Calculated properties

## cubic Ir [Fm-3m, cubic], Cl randomly substituted for Ir, 2.9 defects per 100 lattice sites
LDA on PBEsol geometries results
density of states at the Fermi level: 0.90 states/(eV atom)